Computed values

Compound & Symmetry & System & Method & Density of states within about 0.4 eV of the Fermi energy [states/eV per atom] \\
\hline
AuIr₃Y₂Si₄ & C222 & silicon-site germanium (site 2 of 3), 1 in 12 & r2SCAN & 0.474 \\
Sc5Sb3S & P-31m & - & HISS & 0.498 \\
Ni₄IrLa₂Sb₃ & P4̄m2 & - & GAM & 0.931 \\
Ga5Al7 & C2/m & neutral Al vacancy (next to 6 Al and 6 Ga), 36-atom cell & HSE06 & 0.332 \\
Ag₄PdSr & P6̄m2 & - & WC & 0.288 \\
Al₉Co₂Sr & P6/mmm & cobalt-site gold, 1 in 4 & optB88-vdW & 0.267 \\
Al₄NiRh₂Ir & R3̄m & neutral nickel on the iridium site, 32-atom cell & HSE06 & 0.392 \\
Zn₂CuPt₂Ti₂Mg & P4̄m2 & neutral vacancy on the platinum sublattice (8-fold site), 32-atom cell & BEEF-vdW & 0.619 \\
Pt₃RhZr₂Si₄ & P4̄m2 & zirconium-site scandium, 1 in 8 & r2SCAN & 0.240 \\
Al₂RuSc₃ & P4/mmm & - & LDA & 0.420 \\
Y6PAs5 & C2/m & neutral As vacancy (site 2 of 3), 36-atom cell & r2SCAN & 0.179 \\
Al₂Cu₄Ni & R3m & - & LDA & 0.416 \\